Simulation summary

At the r²SCAN+U and HSE06 level, Ni3Mo2O11Te (space group C2/m, no. 12) shows an ωLO,max of 984 cm⁻¹.

At the r²SCAN+rVV10 level, Cu2MgSnTe4 (space group I-4) shows an rms atomic displacement of copper per Cartesian direction at 298 K of 0.138 Å, an rms atomic displacement of magnesium per Cartesian direction at 298 K of 0.134 Å, an rms atomic displacement of tin per Cartesian direction at 298 K of 0.113 Å and an rms atomic displacement of tellurium per Cartesian direction at 298 K of 0.115 Å.

According to r²SCAN+U+rVV10, Fe2Cs3Br9 (space group P63/mmc, no. 194) has an rms atomic displacement of cesium per Cartesian direction at 298 K of 0.165 Å, an rms atomic displacement of iron per Cartesian direction at 298 K of 0.139 Å and an rms atomic displacement of bromine per Cartesian direction at 298 K of 0.153 Å.

At the r2SCAN meta-GGA level, Ca(HSeO3)2·H2O (space group P-1, no. 2) (at T = 300 K) shows a phonon frequency below which 50% of the heat is carried of 46 cm⁻¹ and a phonon frequency below which 90% of the heat is carried of 102 cm⁻¹.

According to r²SCAN+U and HSE06, CoSbF5 (space group C2/c, no. 15) (remark: has imaginary modes) has a high-frequency relative permittivity of 2.70, an index of refraction (n) of 1.64, a Δn of 0.115, a normal-incidence reflectance below the band gap of 0.059, an electronic polarizability volume of 8.11 Å³ per formula unit and an ωLO,max of 586 cm⁻¹.

At the r²SCAN+U level, Mo2CaBa3O9 (space group C2, no. 5) (remark: without LO-TO splitting) shows a highest optical phonon frequency at Γ of 809 cm⁻¹.

At the r2SCAN meta-GGA level, La2ScGaO6 (space group P21/c) shows an rms atomic displacement of lanthanum per Cartesian direction at 298 K of 0.072 Å, an rms atomic displacement of scandium per Cartesian direction at 298 K of 0.061 Å, an rms atomic displacement of gallium per Cartesian direction at 298 K of 0.060 Å and an rms atomic displacement of oxygen per Cartesian direction at 298 K of 0.082 Å.

At the r2SCAN meta-GGA level, CsCl-type RuHf shows a pressure coefficient of the highest-frequency mode of 1.8 cm-1/GPa, a −d ln ω_max/d ln V of 2.20, a minimum mode Grüneisen parameter for frequencies at or above 50 cm-1 of 2.2 and a bulk modulus of 210 GPa.

At the r2SCAN meta-GGA level, GaAlN2 (space group Pmc21) shows a percent change in lattice parameter a per 1% change in volume of 0.33, a relative change in lattice constant b (%) for a volume expansion of 1% of 0.33 and a linear strain along c (%) per 1% increase in volume of 0.34.

At the r2SCAN meta-GGA level, sulvanite Cu3VS4 (space group P-43m) (remark: signs depend on the cell's orientation) shows an electro-optic tensor element r41 of 0.15 pm/V.

According to r2SCAN meta-GGA, ZnMnInS4 (space group Imma) (at 300 K) (remark: metallic, and in good metals electrons carry most of the heat; the lattice part leaves out scattering by electrons, so may be too high) has a phononic part of the thermal conductivity for heat flow along the crystallographic a axis of 5.1 W/(m K), a b-direction phonon thermal conductivity kph of 4.9 W/(m K) and a κL along c of 4.7 W/(m K).

At the r2SCAN meta-GGA level, MgAgP2O7 (space group C2, no. 5) shows an E above hull of 1 meV/atom, an atomization energy per atom of 5.02 eV atom⁻¹ and a volumetric mass density of 4.05 g/cm³.